{"compound": "Sc3Zn2Ga", "space_group": "P-3m1", "system": "+0.8% biaxial strain in the (0001) plane", "method": "PET-OMat-S (machine-learned potential)", "remark": "without LO-TO splitting", "highest zone-center phonon frequency [cm-1]": 230}
{"compound": "Ti4VIr3", "space_group": "I4/mmm", "method": "PBEsol", "remark": "without LO-TO splitting", "highest zone-center phonon frequency [cm-1]": 348}
{"compound": "tetragonal Rh5Cd", "space_group": "P4/mmm", "method": "HSE06", "remark": "without LO-TO splitting", "highest zone-center phonon frequency [cm-1]": 239}
{"compound": "Au2SnSb", "space_group": "R-3m", "system": "-0.75% biaxial strain in the (11-20) plane", "method": "PBEsol", "remark": "without LO-TO splitting", "highest zone-center phonon frequency [cm-1]": 128}
{"compound": "tetragonal SrMgPtGe2", "space_group": "I-4m2", "method": "PBEsol", "remark": "without LO-TO splitting", "highest zone-center phonon frequency [cm-1]": 287}
{"compound": "monoclinic Pt3TeS5", "space_group": "Cm", "system": "+3% uniaxial strain along [010]", "method": "rVV10", "remark": "without LO-TO splitting", "highest zone-center phonon frequency [cm-1]": 326}
{"compound": "monoclinic PdAu4Sn", "space_group": "C2/m", "method": "SevenNet-l3i5 (machine-learned potential)", "remark": "without LO-TO splitting", "highest zone-center phonon frequency [cm-1]": 127}
{"compound": "orthorhombic BeHg2Se2Te", "space_group": "Imm2", "method": "r2SCAN", "remark": "without LO-TO splitting", "highest zone-center phonon frequency [cm-1]": 485}